compound & method & remark & Si–C bond length in the adsorbate [Å] & d_max(C-C) within the adsorbate [Å] \\
\hline
cyclo[CH(SiI)CHCHCHCH] adsorbed on Si/Ti-terminated Ti5Si3(0001) & rev-vdW-DF2 & the program warned about an electronic state; some starts fell apart, so it may be short-lived & 1.95 & 1.55 \\